DFT results

Si(001)/SiO2 system, Si dangling bond (backed by three Si, a model of the Pb1 centre) near the interface, 0.6 Å into the Si from interface 2, total charge 0, reaction: Si• + H2 → Si-H + H by r²SCAN (remark: one path at one site in one model; the end is hardly a minimum; the products have a lower arrangement; only H's modes are counted; the same calculation in HSE06 missed its lab check) → zero-point energy correction to the forward activation energy, with hydrogen -0.132 eV, zero-point correction to the forward migration or reaction barrier for ²H -0.093 eV, ΔE_ZPE,rev (H) -0.023 eV, zero-point contribution to the barrier of the back reaction with deuterium -0.016 eV, ΔE_ZPE (reaction, H) -0.109 eV, ZPE(final state) − ZPE(initial state), D isotope -0.077 eV
H-transfer step from adsorbed CH2CH to the Mo(111) surface, CH2CH* → CH2C* + H* by RPBE//rev-vdW-DF2 → activation energy (Ea) relative to the adsorbed reactant state 0.41 eV
reaction H2S(g) + e⁻ → SH⁺(g) + H⁻(g) + e⁻ by B2GP-PLYP-D3(BJ)//ωB97X-D3(BJ) (remark: not checked against measurements) → thermochemical reaction threshold ΔE(0 K) 13.51 eV
the gas-phase dissociative ionization e⁻ + IMe → C4H5N2 (SMILES C[N+]1=[C-][N]C=C1) + CH3⁺ + 2 e⁻, parent molecule: 1,3-dimethylimidazol-2-ylidene by CCSD(T)//ωB97X-D3(BJ) → thermochemical reaction threshold ΔE(0 K) 13.05 eV
InP, Mg substituting for In (Mg_In) by r²SCAN+rVV10 with HSE06 band edges (remark: this method missed its lab check) → maximum stable charge state 0.00 e, lower limit of the stable charge states -1 e
amorphous phase of InGaZnO4 (270 K/ps quench), Ga atom (bonded to 4 O at 1.83 to 1.90 Å), quenched structure 5, no defects by LAK on r²SCAN geometries (remark: such values missed their lab check; a learned potential made the glass) → ⁷¹Ga quadrupolar coupling constant C_Q 21.4 MHz
interfacial Cl in the Rh(111)/Ta-TaN(0001) coincidence interface (Ta-terminated TaN, WC structure type), one solute per 1.00 nm² of interface, lattice-matched at 16:13 surface cells with a 13.9° twist, mismatch strain of 1.5% and 1.5% taken up by TaN by GGA-PBEsol (remark: not checked against measurements; an idealized interface, with no sites tried inside the TaN) → minimum segregation energy over all sites, relative to a substitutional site in bulk Rh (negative if bound) -0.58 eV
HfO2 in Pca21, interstitial H next to interstitial O, charge 0, spin 1/2, about C1 symmetry, nucleus: Hf with 8 O at 2.09 to 2.58 Å, 2.12 Å from the atom with the most spin by DD-PBE0 on HSE06 geometries (remark: this charge is never the stable one; the electron may be partly the host's own) → Voronoi atomic spin population ρ -0.001 electrons
β-Si3N4(0001) with 6.0 NH2/nm² and 6.0 NH/nm², band of the C-H stretch of CH bonded to two C and Hf (5 modes per cell) at the reacting site after the step N-H* + HfCp(NMe2)3 → N-Hf(C5H5)(NMe2)2* + HNMe2, 1.5 nm² surface cell by r²SCAN+rVV10 (remark: such values missed their lab check in r2SCAN+rVV10; the product may have lower forms) → intensity-weighted band centre (harmonic) 3228 cm-1, ν_anh (Morse estimate) 3104 cm-1, harmonic wavenumber after deuteration (H → D) 2391 cm-1
In-Ga-Zn oxide (amorphous, 1:4:1 metal atomic ratio), Ga atom (bonded to 4 O; 3.52 Å from the defect) at an O vacancy (charge +2; the missing O was bonded to 3 Ga; nearest metals Ga at 2.0 Å, Ga at 2.1 Å, Ga at 2.2 Å, Ga at 2.9 Å and Ga at 3.5 Å) by HSE06 on r²SCAN geometries (remark: such values missed their lab check; a learned potential made the glass; includes a lasting rearrangement of the glass) → ⁷¹Ga quadrupolar coupling constant C_Q 15.8 MHz
the aqueous cleavage of the Si-N bond of Si(NHSiH3)3-NH2 (a cluster model of silicon nitride) by water (helped by acetic acid), 3 further explicit waters, etchant at 1 mol/L, associative path by ωB97M-V/SMD//B3LYP-D4 (remark: this method missed its lab check) → product complex (PC) electronic energy relative to infinitely separated reactants -120.3 kJ mol⁻¹
SiO2 in non-crystalline form, one H2O molecule, energetically preferred site in one glass model, centered 2.94 Å from the nearest atom of the unperturbed network, closest approach H–O at 2.23 Å, guest at rest by r²SCAN+rVV10 (remark: a learned potential made the glass) → harmonic wavenumber ν̃ of the 7th highest guest mode in a rigid glass matrix 140 cm-1, harmonic wavenumber ν̃ of the 8th highest guest mode in a rigid glass matrix 100 cm-1, harmonic wavenumber ν̃ of the 9th highest guest mode in a rigid glass matrix 60 cm-1
Si(100)-(2×1), with one OH and one H on each dimer, and every OH on the same side of the row, surface Si atom (bonded to O and 2 Si, and to O of the adsorbate; 1.4 Å below the adsorbate-free surface's top heavy atom) beside reacted benzaldehyde (inserted into a surface Si-Si bond), coverage 0.85 per nm² by HSE06 ΔSCF on r²SCAN+rVV10 geometries (remark: its lab check passed, but had no case like this; other products may be lower) → Si 2p3/2 core-electron binding energy (CEBE) from the adsorbate-free substrate's vacuum level on a scale anchored to one measured line 105.32 eV, ΔBE(Si 2p3/2) vs. the substrate peak 1.64 eV
gas-phase dissociative ionization e⁻ + InCl(NMe3) → InCl + NMe3⁺ + 2 e⁻ by r²SCAN-D4//ωB97X-D3(BJ) (remark: not checked against measurements) → thermochemical reaction threshold ΔE(0 K) 8.08 eV
ordered Hf0.5Zr0.5O2 in Pc, no. 7, Mg substituting for Hf (Mg_Hf), spin magnetic moments of 1 and 0 μB in charge states -1 and -2, respectively by DD-r²SCAN (remark: one charge is never the lowest (negative U)) → mass-weighted displacement ΔQ between charge states -1 and -2 2.87 amu^½ Å, maximum atomic displacement between charge states -1 and -2 0.17 Å
pristine Si0.5Ge0.5(100) with tilted dimers in a p(2×2) arrangement, reaction Si2H6 → SiH2(SiH3)* + H*, 1.22 nm² supercell, gas pressure 10 Pa by transition-state theory on HSE06-D3(BJ)//r²SCAN+rVV10 (remark: r2SCAN+rVV10 missed its lab check on sticking probabilities; a lower path may exist; one random arrangement of the alloy) → Arrhenius activation energy for reaction from the adsorbed state (250 °C) 0.26 eV, common logarithm of the forward reaction rate coefficient (per second, from the adsorbed state) at 250 °C 8.7, base-10 logarithm of the reverse rate coefficient in s⁻¹ at 250 °C -2.1, log10 of the forward turnover frequency in s⁻¹ at 250 °C, neglecting the reverse reaction 4.1
single Cl-for-Si substitution 3.5 Å beneath the terminating Ni layer of δ-Ni2Si(100), indices refer to a cell with b < a < c by rev-vdW-DF2 (remark: this method missed its lab check on pure metals; the clean slab may be magnetic; metastable, as a structure with a displaced host atom lies lower) → substitutional formation energy E_f (μ_Cl from gaseous HCl minus 1/2 H2, μ_Si from bulk solid Si) 3.95 eV
amorphous TiO2 with 4.1×10¹⁴ OH/cm², HfCl4 adsorbed on a full inhibitor layer of pyridine (bound by pyridine + H* → C5H6N*; 1.4 per nm²), 1.46 nm² supercell, gas pressure 10 Pa by transition-state theory on r²SCAN+rVV10 (remark: not checked against measurements; one patch of a glass that a learned potential made; the reference layer relaxed to a lower form; with estimated vibrations) → log10 θ_mol,eq (fractional, non-reactive) at 250 °C 0.0
XeF2 adsorbate on TiN(111) capped with a saturated NH layer in place of the next N layer, coverage 1.08 per nm², reacted: split into Xe (unbound) and 2 × F (on Ti), 2 Xe-F bonds opened by r²SCAN+rVV10 (remark: an idealized termination) → nonlocal dispersion contribution to the adsorption energy -0.10 eV
(010) surface of β-Ga2O3, hydroxylated with 5.8 terminal and 5.8 bridging OH groups per nm², following adsorption of 0.7 HCl per nm², reaction HCl(g) → HCl(surface, split or whole), 1.37 nm² supercell by RPBE//r²SCAN+rVV10 (remark: not checked against measurements) → coverage-averaged reaction energy, 0 → this coverage -0.73 eV
gas-phase reaction Si(CH3)2(N(CH3)2)2 + SiCl(OSiH3)3 → SiCl(CH3)2(N(CH3)2) + Si(OSiH3)3(N(CH3)2), second reactant: a molecular model of a chloride; surface modeled: silica by ωB97X-D3(BJ) → R_Si–N (reacting bond in reactant 1) 1.73 Å, MBO(Si–N) for the reacting bond in the first reactant 1.09, atomic charge of Si in the first reactant from Hirshfeld population analysis 0.43 e, reacting Si-Cl bond distance in reactant 2 2.06 Å, Si-Cl Mayer BO (reacting bond, reactant 2) 1.12, q_Hirshfeld(Si) at the reaction site in reactant 2 0.57 e
CaTiO3 (perovskite), (001) film at -1% biaxial strain, space group Pm, pseudocubic axes a ≤ b, single domain at 0 K and fixed strain by GGA-PBEsol (remark: the same calculation in r2SCAN+rVV10 missed its lab check; functionals disagree on whether it's polar; seems to include a switch that may be irreversible; the cell is polar, so this may be a frozen ferroelectric's response; r2SCAN+rVV10 missed a lab check of how strain shifts anatase's soft mode; r2SCAN+rVV10 overestimates undoped CaTiO3's permittivity) → P_ind normal to the film (E = 1 MV/cm, softer sense) 37.90 μC/cm2, energy-storage density W at 1 MV/cm normal to the film in the softer sense 3.34 J/cm³
reaction Ru(cymene)(chd)* → Ru(cyclo[C(C(CH3)2)CHCHC(CH3)CHCH])(chd)* + H* on Ru(0001) precovered with 5.7 NH per nm², 1.59 nm² cell, chd: 1,3-cyclohexadiene, cymene: p-cymene by harmonic transition-state theory on RPBE//rev-vdW-DF2 (remark: the barrier may be too high, as the path starts above the reactants' lowest state; any barrier to entering the layer is left out; may be too fast, as any rise to the separated fragments isn't counted) → common logarithm of the reaction probability per surface collision from the gas phase at 300 °C, layer blocking not included -29.5
gaseous Hf(EtCp)⁺, singlet, cation of: (ethylcyclopentadienyl)hafnium by ωB97X-D3(BJ) (remark: a ground state's spin is unsure) → zero-point energy correction 3.849 eV